Task: estimate the RPBE//rev-vdW-DF2 result for the reaction Hf(CH3)Cp2* → HfCp2* + CH3* on Hf/N-terminated HfN(100) (remark: the saddle has no imaginary mode on a rigid slab).
Answer: forward activation barrier from the adsorbed reactant 0.38 eV

Q: What does RPBE//rev-vdW-DF2 give for the reaction HCOOH* → HCO* + OH* on Ru(10-15) precovered with 1.2 dmbd per nm² (1.69 nm² cell, dmbd: 2,3-dimethylbutadiene) (remark: an adsorbed state may be short-lived)?
A: The forward activation barrier from the adsorbed reactant is 0.40 eV.

Task: estimate the RPBE//rev-vdW-DF2 result for the reaction Rh(C2H4)2(acac)* → Rh(CH3C(O)CHC(CH2)O)(C2H4)2* + H* on Rh(211) precovered with 7.3 CO per nm² (1.78 nm² cell, acac: acetylacetonate) (remark: the reactant is unbound in this method, so this means little).
Answer: forward activation barrier from the adsorbed reactant 2.09 eV

Task: estimate the optB88-vdW//rev-vdW-DF2 result for the reaction AlH(iPr-amd)* → Al(iPr-amd)* + H* on Al/Cu-terminated θ-CuAl2(101) (iPr-amd: N,N'-diisopropylacetamidinate) (remark: the same calculation in rev-vdW-DF2 missed its lab check).
Answer: forward activation barrier from the adsorbed reactant 0.37 eV

Task: estimate the RPBE//rev-vdW-DF2 result for CH₃CH(CH₃)OH* dissociation to CH₃C(CH₃)OH* + H* on CH₂CHCH₂/Ir(111) with 2.9 CH₂CHCH₂ species/nm² (in-plane cell area 1.03 nm²) (remark: the layer rearranges into a higher form than its reference, and a lower one may exist; the reactant is unbound in this method, so this means little).
Answer: forward activation barrier from the adsorbed reactant 1.32 eV

Q: What does rev-vdW-DF2 give for the reaction Mo((CH3)3CN)2(N(CH3)2)2* → Mo(CH3C(CH2)(CH3)N)((CH3)3CN)(N(CH3)2)2* + H* on Si-terminated tetragonal MoSi2(112) precovered with 4.8 Cl per nm² (1.65 nm² cell) (remark: this method missed its lab check on clean surfaces' barriers; the surface itself rearranges; the layer rearranges into a higher form than its reference, and a lower one may exist)?
A: The forward activation barrier from the adsorbed reactant is 2.05 eV and the transition-state energy relative to the gas-phase reactant is 0.41 eV.

Task: estimate the RPBE//rev-vdW-DF2 result for the dissociation of adsorbed SiCl₄ into adsorbed SiCl₃ and Cl on CO-precovered Ni/Si-terminated NiSi(111) (6.9 CO/nm²) (in-plane cell area 1.16 nm²) (remark: the surface itself rearranges; the reactant is unbound in this method, so this means little).
Answer: forward activation barrier from the adsorbed reactant 2.53 eV

Task: estimate the RPBE//rev-vdW-DF2 result for the reaction SiH2I2* → SiH2I* + I* on Si-terminated CoSi2(111) precovered with 3.4 acac per nm² (1.49 nm² cell, acac: acetylacetonate) (remark: the surface itself rearranges; the layer rearranges into a lower form than its reference; the layer has a lower arrangement that the search missed; counts from the reactant's rearranged layer; the top may be too high, as its layer is in a higher form than the reactant's; the barrier may be too low, as DFT didn't follow the whole path; a lower path may have been missed; the reactant is unbound in this method, so this means little).
Answer: forward activation barrier from the adsorbed reactant 2.70 eV

Task: estimate the optB88-vdW//rev-vdW-DF2 result for the reaction Zr(cyclo[CCHCHCHCH])CpCl2* → ZrCpCl2* + cyclo[CCHCHCHCH]* on Si-terminated ZrSi2(021) (axes c < a < b) (remark: the same calculation in rev-vdW-DF2 missed its lab check; the saddle has no imaginary mode on a rigid slab; the barrier may be too low, as DFT didn't follow the whole path; DFT didn't follow the whole path).
Answer: forward activation barrier from the adsorbed reactant 1.43 eV

Task: estimate the RPBE//rev-vdW-DF2 result for the reaction SiH3CH3* → SiH2CH3* + H* on Si-terminated TaSi2(10-12) precovered with 3.9 N(CH3)2 per nm² (1.53 nm² cell) (remark: an adsorbed state may be short-lived; the surface itself rearranges; the layer rearranges into a higher form than its reference, and a lower one may exist; getting through the layer probably has a higher barrier; the reactant is unbound in this method, so this means little).
Answer: forward activation barrier from the adsorbed reactant 0.71 eV

Q: What does rev-vdW-DF2 give for Si₃H₈* → SiH₃SiH₂* + SiH₃* on Cp-precovered (1.9 nm⁻²) Co/Si-terminated CoSi(100) (in-plane cell area 1.56 nm²) (remark: this method missed its lab check on clean surfaces' barriers; an adsorbate has partly split; an adsorbed state may be short-lived; it may split as it lands)?
A: The forward activation barrier from the adsorbed reactant is 0.41 eV.

Task: estimate the RPBE//rev-vdW-DF2 result for the reaction Cu(hfac)2* → Cu(hfac)* + hfac* on Al/Cu-terminated η2-CuAl(001) (axes b < c < a) (hfac: hexafluoroacetylacetonate) (remark: it probably has a faster way to split; an earlier saddle may be higher).
Answer: forward activation barrier from the adsorbed reactant 0.13 eV and transition-state energy relative to the gas-phase reactant -2.50 eV

Q: What does r2SCAN+rVV10//rev-vdW-DF2 give for the reaction Ti(N(CH3)2)2Cl2* → Ti(CH3NCH2)(N(CH3)2)Cl2* + H* on Al-terminated Al3Ti(110) precovered with 2.9 CH3CH(CH2)CH3 per nm² (in-plane cell area 1.4 nm²) (remark: the same calculation in rev-vdW-DF2 missed its lab check on clean surfaces' barriers; the layer rearranges into a higher form than its reference, and a lower one may exist; the search may have missed a lower arrangement of the layer)?
A: The forward activation barrier from the adsorbed reactant is 1.63 eV, the transition-state energy relative to the gas-phase reactant is 0.29 eV and the ΔETS relative to the clean surface (gas-phase reference for both) is 0.92 eV.

Task: estimate the RPBE//rev-vdW-DF2 result for the reaction AlCpI* → Al(Cp)* + I* on Al-terminated D023-ZrAl3(110).
Answer: forward activation barrier from the adsorbed reactant 0.00 eV

Q: What does r2SCAN+rVV10//rev-vdW-DF2 give for the reaction AlH3(N(CH3)3)* → AlH2(N(CH3)3)* + H* on Al/Sc-terminated Al3Sc(111) precovered with 2.5 Me-amd per nm² (2.03 nm² cell, Me-amd: N,N'-dimethylacetamidinate) (remark: the same calculation in rev-vdW-DF2 missed its lab check on clean surfaces' barriers; the layer rearranges into a higher form than its reference, and a lower one may exist; it may split as it lands)?
A: The forward activation barrier from the adsorbed reactant is 0.04 eV.

Task: estimate the RPBE//rev-vdW-DF2 result for the reaction MoHCp(CO)3* → MoHCp(CO)2* + CO* on Mo(110) precovered with 11.4 H per nm² (in-plane cell area 1.75 nm²) (remark: it may split as it lands; the saddle has no imaginary mode on a rigid slab; DFT didn't follow the whole path; the saddle is mainly another motion than the bond's breaking; the top lies below the separated reactants or products).
Answer: forward activation barrier from the adsorbed reactant -0.03 eV

Q: What does rev-vdW-DF2 give for the reaction Al(iPr-amd)Cl₂* → AlCl₂* + iPr-amd* on Al-terminated Ni₂Al₃(10-11) (iPr-amd: N,N'-diisopropylacetamidinate) (remark: this method missed its lab check)?
A: The forward activation barrier from the adsorbed reactant is 0.65 eV and the transition-state energy relative to the gas-phase reactant is -1.07 eV.

Q: What does rev-vdW-DF2 give for the reaction SiBr2I* → SiBr2* + I* on Si-terminated Mo5Si3(110) (remark: this method missed its lab check; further bonds break past the saddle)?
A: The forward activation barrier from the adsorbed reactant is 0.14 eV.

Q: What does optB88-vdW//rev-vdW-DF2 give for the dissociation of adsorbed Al(C₂H₅)Cl₂ into adsorbed Al(C₂H₅)Cl and Cl on the Al/Ru-terminated RuAl(110) surface (remark: the same calculation in rev-vdW-DF2 missed its lab check; the saddle is mainly another motion than the bond's breaking)?
A: The forward activation barrier from the adsorbed reactant is 0.24 eV and the transition-state energy relative to the gas-phase reactant is -2.10 eV.

Task: estimate the r2SCAN+rVV10//rev-vdW-DF2 result for the dissociation of adsorbed AlI₃ into adsorbed AlI₂ and I on PF₃-precovered Al/Ni-terminated NiAl(110) (3.2 PF₃/nm²) (in-plane cell area 0.94 nm²) (remark: the same calculation in rev-vdW-DF2 missed its lab check on clean surfaces' barriers; it may split as it lands; the saddle has no imaginary mode on a rigid slab; the layer rearranges into a higher form than its reference, and a lower one may exist; an earlier saddle may be higher; the top lies below the separated reactants or products).
Answer: forward activation barrier from the adsorbed reactant -0.04 eV

Task: estimate the RPBE//rev-vdW-DF2 result for the reaction Si2Cl6* → 2 SiCl3* on Si-terminated PtSi(011) (axes b < a < c) precovered with 15.8 Si per nm² (1.58 nm² cell) (remark: the search may have missed a lower arrangement of the layer; DFT didn't follow the whole path; the reactant is unbound in this method, so this means little).
Answer: forward activation barrier from the adsorbed reactant 1.36 eV

Task: estimate the optB88-vdW//rev-vdW-DF2 result for the reaction Si3H8* → SiH3SiH2* + SiH3* on Si-terminated NbSi2(10-12) precovered with 13.7 Si per nm² (1.53 nm² cell) (remark: the same calculation in rev-vdW-DF2 missed its lab check on clean surfaces' barriers; the layer has a lower arrangement that the search missed).
Answer: forward activation barrier from the adsorbed reactant 0.94 eV, transition-state energy relative to the separately adsorbed products 2.06 eV and transition-state energy relative to the gas-phase reactant 0.23 eV

Task: estimate the rev-vdW-DF2 result for the reaction SiHCl3* → SiCl3* + H* on Si-terminated Mo3Si(110) precovered with 14.8 F per nm² (1.35 nm² cell) (remark: this method missed its lab check on clean surfaces' barriers; the surface itself rearranges; the layer rearranges into a lower form than its reference; the layer has a lower arrangement that the search missed; counts from the reactant's rearranged layer; the top may be too high, as its layer is in a higher form than the reactant's; may include a further rebuilding of the surface; the barrier may be too low, as DFT didn't follow the whole path).
Answer: forward activation barrier from the adsorbed reactant 1.42 eV

Task: estimate the r2SCAN+rVV10//rev-vdW-DF2 result for the surface reaction SiH₃Cl* → SiH₂Cl* + H* on the silicon-terminated (111) face of C54-phase TiSi₂ at an initial CH₃CH(CH₃)O coverage of 4.4 per nm² (in-plane cell area 1.36 nm²) (remark: the same calculation in rev-vdW-DF2 missed its lab check on clean surfaces' barriers; the surface itself rearranges; the layer rearranges into a lower form than its reference; an adsorbed state may be short-lived; the layer has a lower arrangement that the search missed; counts from the reactant's rearranged layer; the top may be too high, as its layer is in a higher form than the reactant's; the search may have missed a lower arrangement of the layer).
Answer: forward activation barrier from the adsorbed reactant 0.43 eV